{"formula": "Ba2Gd2Co4O11", "sg": "P2/m", "xc": "r2SCAN+U", "Gd quadrupolar coupling magnitude [MHz]": 90.4, "highest NQR transition frequency for Gd [MHz]": 46.3}
{"formula": "warwickite-type MgScO₄B", "xc": "r²SCAN", "Sc quadrupolar coupling magnitude [MHz]": 23.6, "highest NQR transition frequency for Sc [MHz]": 4.99, "principal component of the electric field gradient at the boron site [×10²¹ V/m²]": 2.84, "asymmetry parameter of the electric field gradient at B": 0.12, "B quadrupolar coupling magnitude [MHz]": 2.78, "highest NQR transition frequency for B [MHz]": 1.39}
{"formula": "Ru₃LaSi₂", "sg": "No. 191", "xc": "r²SCAN", "Ru quadrupolar coupling magnitude [MHz]": 83.2, "highest NQR transition frequency for Ru [MHz]": 22.7, "principal component of the electric field gradient at the silicon site [×10²¹ V/m²]": -0.05, "asymmetry parameter of the electric field gradient at Si": 0.00}
{"formula": "KNa2SnF8", "sg": "P2/m", "xc": "r²SCAN", "Na quadrupolar coupling magnitude [MHz]": 2.65, "highest NQR transition frequency for Na [MHz]": 1.33, "principal component of the electric field gradient at the tin site [×10²¹ V/m²]": 2.93, "asymmetry parameter of the electric field gradient at Sn": 0.84}
{"formula": "BiMnSe3", "sg": "P21/m", "xc": "r2SCAN+rVV10", "Mn quadrupolar coupling magnitude [MHz]": 7.57, "highest NQR transition frequency for Mn [MHz]": 2.01}
{"formula": "RbInO", "sg": "C2/m", "xc": "r2SCAN+rVV10", "In quadrupolar coupling magnitude [MHz]": 384, "highest NQR transition frequency for In [MHz]": 63.3, "principal component of the electric field gradient at the oxygen site [×10²¹ V/m²]": -2.56, "asymmetry parameter of the electric field gradient at O": 0.20, "O quadrupolar coupling magnitude [MHz]": 1.59, "highest NQR transition frequency for O [MHz]": 0.472}
{"formula": "V2In", "sg": "I4/mmm", "xc": "r²SCAN", "In quadrupolar coupling magnitude [MHz]": 220, "highest NQR transition frequency for In [MHz]": 36.7}
{"formula": "Ag₂TiHf", "sg": "No. 99", "xc": "r²SCAN", "Ti quadrupolar coupling magnitude [MHz]": 14.8, "highest NQR transition frequency for Ti [MHz]": 3.17}
{"formula": "MoBrCl₃", "sg": "No. 2", "xc": "r2SCAN+U+rVV10", "Br quadrupolar coupling magnitude [MHz]": 244, "highest NQR transition frequency for Br [MHz]": 124}
{"formula": "RbH₂PO₃Se", "sg": "No. 8", "xc": "r²SCAN", "H quadrupolar coupling magnitude [MHz]": 0.170, "highest NQR transition frequency for H [MHz]": 0.132, "principal component of the electric field gradient at the phosphorus site [×10²¹ V/m²]": -3.93, "asymmetry parameter of the electric field gradient at P": 0.47, "principal component of the electric field gradient at the selenium site [×10²¹ V/m²]": 46.0, "asymmetry parameter of the electric field gradient at Se": 0.02}
{"formula": "SrBaTe₄", "sg": "No. 125", "xc": "r2SCAN+rVV10", "Sr quadrupolar coupling magnitude [MHz]": 3.38, "highest NQR transition frequency for Sr [MHz]": 0.563, "principal component of the electric field gradient at the tellurium site [×10²¹ V/m²]": 76.4, "asymmetry parameter of the electric field gradient at Te": 0.08}
{"formula": "Au₃Rb₆ICl₂", "sg": "No. 12", "xc": "r2SCAN+rVV10", "Cl quadrupolar coupling magnitude [MHz]": 0.651, "highest NQR transition frequency for Cl [MHz]": 0.350}
{"formula": "Mg2Pd2Al3", "sg": "C2/m", "xc": "r²SCAN", "Pd quadrupolar coupling magnitude [MHz]": 106, "highest NQR transition frequency for Pd [MHz]": 28.8}
{"formula": "ScRb₂Se₃", "sg": "No. 63", "xc": "r2SCAN+rVV10", "Sc quadrupolar coupling magnitude [MHz]": 10.9, "highest NQR transition frequency for Sc [MHz]": 2.33}
{"formula": "Ni₂GeTe", "sg": "No. 59", "xc": "r²SCAN", "Ge quadrupolar coupling magnitude [MHz]": 25.6, "highest NQR transition frequency for Ge [MHz]": 4.00, "principal component of the electric field gradient at the tellurium site [×10²¹ V/m²]": -5.12, "asymmetry parameter of the electric field gradient at Te": 0.26}
{"formula": "MnCsN₂", "sg": "No. 64", "xc": "r²SCAN", "Mn quadrupolar coupling magnitude [MHz]": 20.4, "highest NQR transition frequency for Mn [MHz]": 5.97}